Calculated properties

Q: What does RPBE//r2SCAN+rVV10 give for the etch step (*O)3Si(OH) + HCl(g) → (*O)2SiCl(OH) + *OH (HCl breaking the Si-O back bond) on α-quartz SiO$_2$(10$\bar{1}$0) with a vicinal silanol density of 7.6 nm⁻² (1.31 nm² cell) (remark: r2SCAN+rVV10 missed its lab check on barriers)?
A: The barrier height ΔE‡ above the adsorbed pre-reaction complex is 2.50 eV, the saddle-point energy relative to the separated-reactant asymptote is 2.47 eV and the reverse barrier height is 0.51 eV.

Task: estimate the RPBE//r2SCAN+rVV10 result for the etch step *Mo + *NH2 + HF(g) → *Mo-F + NH3(g) (HF turning NH2 into NH3; once the site has reacted with 2 HF) on bare β-Mo2N(001) (1.44 nm² cell) (remark: not checked against measurements; a barrierless path may exist; a higher saddle may lie on the way; its electronic state is in doubt; r2SCAN+rVV10's magnetism here may be an artefact; the surface is metastable, as it has a lower form).
Answer: barrier height measured from the adsorbed state 0.37 eV, saddle-point energy relative to the separated reactants 0.04 eV and energy barrier of the back reaction from the adsorbed products 1.06 eV

Q: What does RPBE//r2SCAN+rVV10 give for the etch step (*Si)SiF3 + Br(g) → *Si• + SiBrF3(g) (Br• breaking the last Si-Si back bond; once the site has reacted with 2 F2) on Si(110) whose top-layer Si atoms each carry one F (1.25 nm² cell) (remark: r2SCAN+rVV10 missed its lab check on barriers; a lower path may exist; semilocal DFT tends to lower or remove radicals' barriers)?
A: The barrier height measured from the adsorbed state is 0.53 eV, the energy barrier of the back reaction from the adsorbed products is 4.00 eV and the overall barrier including desorption (largest rise from any state to a later one) is 0.58 eV.

Q: What does HSE06-D3(BJ)//r2SCAN+rVV10 give for the etch step (*N)2SiF2 + HF(g) + HF(g) → (*N)SiF3 + *NH + HF(g) (HF breaking the Si-N back bond, with a second HF as the proton's relay; once the site has reacted with 1 HF; the site also has a dative bond to *NH2) on β-Si3N4(0001) with 6.0 NH2 and 6.0 NH per nm² (1.50 nm² cell) (remark: r2SCAN+rVV10 missed its lab check on barriers; a barrierless path may exist; a higher saddle may lie on the way; a lower path may exist; the saddle covers only a later part of the step)?
A: The barrier height measured from the adsorbed state is 1.29 eV and the saddle-point energy relative to the separated reactants is -0.27 eV.

Q: What does rev-vdW-DF2//r2SCAN+rVV10 give for the etch step (*Ge)(*GeH)GeCl2 + HCl(g) → (*Ge)GeCl3 + *GeH2 (HCl breaking the Ge-Ge chain bond; once the site has reacted with 1 HCl) on Ge(110), with one H on each top Ge atom (1.36 nm² cell) (remark: r2SCAN+rVV10 missed its lab check on barriers; a higher saddle may lie on the way; other bonds change too; the saddle covers only a later part of the step)?
A: The barrier height ΔE‡ above the adsorbed pre-reaction complex is 1.09 eV and the saddle-point energy relative to the separated-reactant asymptote is 0.79 eV.

Task: estimate the r2SCAN on r2SCAN+rVV10 geometries result for the reaction Si-O + CH3OH → Si-OCH3 + H-O of one molecule with one Si-O bond in non-crystalline HfSiO$_4$ (at one 1.6 Å bond picked for a low transition state, with the attacked Si bonded to 4 O, and the leaving O to 1 Si and 1 Hf at an angle of 151° to the bond) (remark: barely checked against measurements; a learned potential made the glass; other bonds change too; probably about 0.2 eV too low, to judge by coupled cluster on molecules; the search is unsure in glasses with a metal; includes the molecule's move from another atom, where it may react more easily; the attacked bond doesn't fully break).
Answer: activation energy relative to the molecule's lowest-energy state next to the bond 1.42 eV

Q: What does r2SCAN+rVV10 give for the ligand transfer Cl* + Hacac → acac* + HCl, which hands acac to a top Zn atom (originally bonded to 4 Cl) on δ-ZnCl$_2$(100) surface (1.82 nm² cell) (remark: this method missed its lab check on barriers; a lower path may exist)?
A: The barrier height measured from the adsorbed state is 1.46 eV, the saddle-point energy relative to the separated reactants is 0.70 eV and the energy barrier of the back reaction from the adsorbed products is 0.27 eV.

Q: What does rev-vdW-DF2//r2SCAN+rVV10 give for the reaction Ta(NMe2)5 → Ta(NMe2)4* + NMe2* (dissociative adsorption) on bare monoclinic HfO2(-111) (1.31 nm² cell) (remark: r2SCAN+rVV10 missed its lab check on barriers; a higher saddle may lie on the way; a lower path may exist)?
A: The ΔE‡ (from the adsorbed state) is 1.37 eV, the ΔE$_{TS}$ with reactants at infinite separation as reference is -0.30 eV, the activation energy of the reverse reaction is 1.34 eV and the overall energy barrier (largest rise from any state to a later one) is 1.37 eV.

Task: estimate the r2SCAN+rVV10 result for the ligand transfer F* + SiCl3(CH3) → Cl* + SiFCl2(CH3), which hands Cl to a top Sc atom (originally bonded to 5 F) on ScF3(100) at its fivefold site (1.62 nm² cell) (remark: this method missed its lab check on barriers; the barrier may be largely the molecule's release from another site).
Answer: barrier height measured from the adsorbed state 0.30 eV, saddle-point energy relative to the separated reactants -0.51 eV and energy barrier of the back reaction from the adsorbed products 0.49 eV

Q: What does rev-vdW-DF2//r2SCAN+rVV10 give for the reaction Ti(NMe2)3* → Ti(NMe2)2* + NMe2* (further dissociation; following Ti(NMe2)4 → Ti(NMe2)3* + NMe2*; the grafted Ti is bonded to three O of the surface) on bare anatase TiO$_2$(101) (1.16 nm² cell) (remark: not checked against measurements)?
A: The activation energy is 1.39 eV and the activation barrier for the reverse reaction is 0.33 eV.

Task: estimate the RPBE//r2SCAN+rVV10 result for the reaction O-AlBr2* + H2O → O-AlBr(OH)* + HBr (co-reactant's ligand exchange; following O-H* + AlBr3 → O-AlBr2* + HBr; the grafted Al is bonded to one O and two OH of the surface) on hydroxylated alpha-Al$_2$O$_3$ (0001) surface with 15.3 bridging OH groups per square nanometre (1.37 nm² cell) (remark: r2SCAN+rVV10 missed its lab check on barriers; a lower path may exist; the saddle may be that of another motion).
Answer: ΔE‡ (from the adsorbed state) 0.36 eV, ΔE$_{TS}$ with reactants at infinite separation as reference 0.11 eV and reverse barrier (from the adsorbed state) 0.24 eV

Q: What does rev-vdW-DF2//r2SCAN+rVV10 give for the etch step *Ga + *AsH2 + HF(g) → *Ga-F + AsH3(g) (HF turning AsH2 into AsH3; once the site has reacted with 2 HF) on uncovered GaAs (110) crystal face (1.35 nm² cell) (remark: not checked against measurements)?
A: The barrier height ΔE‡ above the adsorbed pre-reaction complex is 0.09 eV, the saddle-point energy relative to the separated-reactant asymptote is -0.20 eV and the energy barrier for the back reaction from the adsorbed product complex is 0.39 eV.

Task: estimate the rev-vdW-DF2//r2SCAN+rVV10 result for the ligand transfer F* + TaCl5 → Cl* + TaFCl4, which hands Cl to a top Zn atom (originally bonded to 4 F and 1 O) on fluorinated hexagonal wurtzite (P6_3mc) ZnO(10$\bar{1}$0) with 11.9 F/nm² (1.34 nm² cell) (remark: r2SCAN+rVV10 missed its lab check on barriers; a higher saddle may lie on the way; a lower path may exist; the surface is metastable, as it has a lower form).
Answer: barrier height measured from the adsorbed state 0.20 eV, saddle-point energy relative to the separated reactants -1.17 eV and energy barrier of the back reaction from the adsorbed products 0.43 eV

Q: What does RPBE//r2SCAN+rVV10 give for the reaction O-InCl2* + H2O → O-InCl(OH)* + HCl (co-reactant's ligand exchange; following O-H* + InCl3 → O-InCl2* + HCl; the grafted In is bonded to one O and one OH of the surface) on hydroxylated bixbyite In$_2$O$_3$(111) with 3.4×10¹⁴ cm⁻² bridging OH groups (1.78 nm² cell) (remark: r2SCAN+rVV10 missed its lab check on barriers; a higher saddle may lie on the way; the saddle may be that of another motion)?
A: The ΔE‡ (from the adsorbed state) is 1.28 eV, the ΔE$_{TS}$ with reactants at infinite separation as reference is 0.77 eV, the reverse reaction barrier, largest minimum-to-saddle-point rise is 0.07 eV and the overall energy barrier including desorption (largest rise from any state to a later one) is 1.33 eV.

Q: What does r2SCAN+rVV10 give for the reaction GaCl2* + H* → GaCl* + HCl(g) (elimination from an adsorbed fragment; the group's Cl leaves with the other site's H) at two bonded surface atoms (Ga-H and N-GaCl2) on otherwise unpassivated GaN(10$\bar{1}$0) surface (1.32 nm² cell) (remark: not checked against measurements; the products lie above the transition state; the saddle covers only part of the step; the surface rearranged as it relaxed)?
A: The activation energy is 0.67 eV and the overall energy barrier including desorption (largest rise from any state to a later one) is 2.03 eV.

Task: estimate the rev-vdW-DF2//r2SCAN+rVV10 result for the ligand transfer F* + NbCl5 → Cl* + NbFCl4, which hands Cl to the added Zr atom (originally bonded to 6 F) on β-ZrF4(100) with one added ZrF4 unit (1.54 nm² cell) (remark: r2SCAN+rVV10 missed its lab check on barriers; a higher saddle may lie on the way; a lower path may exist).
Answer: barrier height measured from the adsorbed state 0.23 eV, saddle-point energy relative to the separated reactants -0.45 eV, energy barrier of the back reaction from the adsorbed products 0.37 eV and overall barrier including desorption (largest rise from any state to a later one) 0.90 eV

Task: estimate the RPBE//r2SCAN+rVV10 result for the etch step *MoI + *I → MoI2(g) (the Mo is an adatom, and takes I from the terrace) on Mo(110) with a terrace I coverage of 0.9 nm⁻² (1.12 nm² cell) (remark: not checked against measurements; a higher saddle may lie on the way).
Answer: activation energy 0.29 eV and energy barrier of the back reaction from the adsorbed products 0.12 eV

Task: estimate the HSE06-D3(BJ)//r2SCAN+rVV10 with a ωB97M-V cluster correction result for the etch step (*Si)SiH3 → *SiH + SiH2(g) (SiH2 leaving; once the site has reacted with 2 H2) on dimerized Si$_{0.5}$Ge$_{0.5}$(100)-(2×1) with all dimer atoms singly capped by hydrogen (at the Si that starts bonded to H at 1.48, H at 1.48, H at 1.49 and Si at 2.35 Å, whose 1.48 Å bond breaks, whose 2.35 Å bond breaks, 1.22 nm² cell) (remark: r2SCAN+rVV10 missed its lab check on barriers; one random arrangement of the alloy; the products lie above the transition state; the saddle covers only part of the step).
Answer: activation energy 1.79 eV and overall energy barrier (largest increase from any state to a subsequent one, including desorption) 2.54 eV

Q: What does PBE0-D3(BJ) on r2SCAN+rVV10 geometries give for the reaction Si-O + NH3 → Si-NH2 + H-O of one molecule with one Si-O bond in amorphous Hf2Si2O5N2 (at one 1.61 Å bond picked for a low transition state, with the attacked Si bonded to 3 O and 1 N, and the leaving O to 1 Si and 1 Hf at an angle of 166° to the bond) (remark: barely checked against measurements; a learned potential made the glass; other bonds change too; probably about 0.2 eV too low, to judge by coupled cluster on molecules; the search is unsure in glasses with a metal; the highest of 2 saddles; includes the molecule's move from another atom, where it may react more easily; the attacked bond doesn't fully break; a higher saddle may lie on the way)?
A: The activation energy relative to the molecule's lowest-energy state next to the bond is 1.25 eV.

Q: What does RPBE//r2SCAN+rVV10 give for the reaction CoCp(CO)2 → Co(C5H5)(CO)* + CO* (dissociative adsorption) on uncovered Ag(111) surface (1.15 nm² cell) (remark: r2SCAN+rVV10 missed its lab check on barriers)?
A: The ΔE‡ (from the adsorbed state) is 1.16 eV, the ΔE$_{TS}$ with reactants at infinite separation as reference is 1.68 eV, the activation energy of the reverse reaction is 0.17 eV and the overall energy barrier (largest rise from any state to a later one) is 1.68 eV.

Task: estimate the RPBE//r2SCAN+rVV10 result for the reaction Ga(CH3)3(g) → Ga(CH3)2* + CH3* (dissociative adsorption; Ga(CH3)2 goes to the Sb atom and CH3 to the Ga atom) at two bonded surface atoms (bare Ga and bare Sb) on clean GaAs(110) (1.35 nm² cell) (remark: r2SCAN+rVV10 missed its lab check on barriers).
Answer: ΔE‡ (from the adsorbed state) 0.21 eV, ΔE$_{TS}$ with reactants at infinite separation as reference 0.50 eV, activation energy of the reverse reaction 0.42 eV and overall energy barrier (largest rise from any state to a later one) 0.50 eV

Task: estimate the rev-vdW-DF2 on r2SCAN+rVV10 geometries result for the reaction Si-O + H2S → Si-SH + H-O of one molecule with one Si-O bond in amorphous La2Si2O7 (at one 1.61 Å bond picked for a low transition state, with the attacked Si bonded to 4 O, and the leaving O to 1 Si and 2 La at angles of 99° and 109° to the bond) (remark: barely checked against measurements; a learned potential made the glass; other bonds change too; probably about 0.2 eV too low, to judge by coupled cluster on molecules; the search is unsure in glasses with a metal; includes the molecule's move from another atom, where it may react more easily; the attacked bond doesn't fully break).
Answer: activation energy relative to the molecule's lowest-energy state next to the bond 0.50 eV

Q: What does rev-vdW-DF2//r2SCAN+rVV10 give for the etch step (*NH)2(*O)Si(OH) + HF(g) → (*NH)2SiF(OH) + *OH (HF breaking the Si-O back bond) on amorphous Si2N2O with 1.7 NH2, 3.4 OH and 3.4 NH per nm² (at the Si that starts bonded to O at 1.62, O at 1.66, N at 1.70 and N at 1.73 Å, whose 1.66 Å bond breaks, 1.18 nm² cell) (remark: r2SCAN+rVV10 missed its lab check on barriers; a higher saddle may lie on the way; its edge-sharing tetrahedra may be unusually reactive; one patch of a glass that a learned potential made; one site of one small amorphous model; the surface is metastable, as it has a lower form)?
A: The barrier height ΔE‡ above the adsorbed pre-reaction complex is 1.73 eV and the saddle-point energy relative to the separated-reactant asymptote is 0.87 eV.

Q: What does HSE06-D3(BJ)//r2SCAN+rVV10 give for the etch step CH3Cl(g) → CH3 (on 1 S) + Cl (on 1 Zn) (CH3Cl breaking its C-Cl bond) on bare ZnS(110) (zinc-blende phase) (1.22 nm² cell) (remark: not checked against measurements)?
A: The barrier height measured from the adsorbed state is 1.11 eV, the saddle-point energy relative to the separated reactants is 0.51 eV, the activation energy of the reverse reaction is 1.15 eV and the overall barrier (largest rise from any state to a later one) is 1.11 eV.